Simulation summary

1. ordered In0.5Al0.5N in Pmn2_1: PBEsol maximum zone-centre phonon frequency ω_max of the modelled cell 720.5 cm^-1
2. ordered Si0.25Ge0.75 in P-4m2: PET-OMAD-S (machine-learned potential) maximum zone-centre phonon frequency ω_max of the modelled cell 384.6 cm^-1, alloy formation energy referenced to the Fd-3m phases of germanium and silicon 9.074 meV/atom
3. CuAu-ordered GaSb0.5As0.5 in P-4m2: r2SCAN maximum zone-centre phonon frequency ω_max of the modelled cell 249.0 cm^-1, mixing energy relative to GaSb and GaAs in the F-43m structure 33.91 meV/atom
4. rock-salt cesium chloride: PBE maximum zone-centre phonon frequency ω_max of the modelled cell 98.98 cm^-1
5. Al3BP4 in P-43m: LDA maximum zone-centre phonon frequency ω_max of the modelled cell 591.0 cm^-1, mixing energy relative to BP and AlP in the F-43m structure 160.0 meV/atom
6. NaLiTiMoO6 in R3: PBEsol maximum zone-centre phonon frequency ω_max of the modelled cell 892.2 cm^-1, mixing energy relative to Li2TiMoO6 and Na2TiMoO6 in the R3 structure 16.88 meV/atom, hole eff. mass (directional harmonic avg.) 2.550 m_e
7. ordered In0.25Al0.75P0.25As0.75 in Pm: PBEsol maximum zone-centre phonon frequency ω_max of the modelled cell 412.2 cm^-1
8. ordered Si0.5Sn0.125Ge0.375 in P-43m: PET-OMAD-S (machine-learned potential) maximum zone-centre phonon frequency ω_max of the modelled cell 392.0 cm^-1, mixing energy relative to SiGe and SiSn in the F-43m structure 23.62 meV/atom